Computed values

Task: estimate the HSEsol result for Au3Sn (Fm-3m) (remark: doubtful).
Answer: Fermi velocity averaged over the Fermi surface 11.87 10⁵ m/s

Q: What does r2SCAN+rVV10+SOC give for AgZnIn2 (R-3m) (remark: doubtful)?
A: The Fermi velocity averaged over the Fermi surface is 9.769 10⁵ m/s.

Task: estimate the DFT-LDA result for CrMo3 (Fm-3m) (external pressure of 5 GPa) (remark: doubtful).
Answer: Fermi velocity averaged over the Fermi surface 3.668 10⁵ m/s

Q: What does r2SCAN+D3(BJ) give for ordered InAs0.5P0.5 (P4/mmm) (remark: doubtful)?
A: The Fermi velocity averaged over the Fermi surface is 6.396 10⁵ m/s.

Q: What does r²SCAN give for ZnRhTe (F-43m) (+2.4% (110) biaxial strain)?
A: The Fermi velocity averaged over the Fermi surface is 6.302 10⁵ m/s, the elastic strain energy is 6.548 meV atom⁻¹ and the mean biaxial stress (tension positive) is 1.954 GPa.

Task: estimate the HSE result for AgCu (P4/mmm) (remark: doubtful).
Answer: Fermi velocity averaged over the Fermi surface 15.29 10⁵ m/s

Task: estimate the MS-PBEl result for TiPdHg2 (P4/mmm) (remark: not the ground state; doubtful).
Answer: Fermi velocity averaged over the Fermi surface 4.007 10⁵ m/s

Task: estimate the r²SCAN result for LaHg2Tl (Fm-3m).
Answer: Fermi velocity averaged over the Fermi surface 6.057 10⁵ m/s, modulus of rigidity (Hill average) 11.01 GPa, E_VRH 30.99 GPa, single-crystal elastic constant C11 61.10 GPa, single-crystal elastic constant C12 52.39 GPa and single-crystal elastic constant C44 20.11 GPa

Q: What does revTPSS give for HfN (F-43m) (remark: doubtful)?
A: The Fermi velocity averaged over the Fermi surface is 7.579 10⁵ m/s.

Task: estimate the DFT-LDA result for CdZr2Mo (P4/mmm) (remark: doubtful).
Answer: Fermi velocity averaged over the Fermi surface 3.730 10⁵ m/s

Q: What does PBEsol+D3 give for GaAlNBi (P3m1) (remark: doubtful)?
A: The Fermi velocity averaged over the Fermi surface is 8.145 10⁵ m/s.

Q: What does GGA-PBEsol give for CsPrS2 (R-3m) (external pressure of 1 GPa)?
A: The Fermi velocity averaged over the Fermi surface is 0.464 10⁵ m/s, the near-EF spin polarization is 100 % and the largest local spin magnetic moment μ_spin is 1.974 μB.